DFT results

When a single niobium atom on the (111) face of gold is calculated with transition-state theory on RPBE with r2SCAN+rVV10's prefactor (remark: the same calculation in r2SCAN+rVV10 missed its lab check on barriers; the adatom is metastable, as it's lower once it enters or rearranges the surface; the prefactor is assumed, and may be tenfold off), the Γex per path for adatom exchange with a surface atom at 25 °C is 1e+11 s⁻¹.
We ran transition-state theory on PBEsol with r2SCAN+rVV10's prefactor on Ag/Cu(110) (single adatom, 1.5% biaxial tensile strain) (remark: not checked against measurements; the prefactor is assumed, and may be tenfold off) and found that its Γex per path for adatom exchange with a surface atom at 25 °C is 11000 s⁻¹, its Γex per path for adatom exchange with a surface atom at 100 °C is 470000 s⁻¹, its Γex per path for adatom exchange with a surface atom at 250 °C is 3.5e+07 s⁻¹ and its Γex per path for adatom exchange with a surface atom at 400 °C is 3.8e+08 s⁻¹.